First-principles data

gaseous [La(OtBu)3]2 / PBE0-D3(BJ) / shortest La-O distance (centre to ligand) 2.159 Å / longest La-O distance (centre to ligand) 2.420 Å / intrinsic atomic orbital charge on the central La 1.22 e / Bader charge on the central La 2.19 e / distance between the two central atoms 3.813 Å
gaseous [La(OiPr)3]2 / PBE0-D3(BJ) / shortest La-O distance (centre to ligand) 2.159 Å / longest La-O distance (centre to ligand) 2.419 Å / intrinsic atomic orbital charge on the central La 1.24 e / Bader charge on the central La 2.20 e / distance between the two central atoms 3.812 Å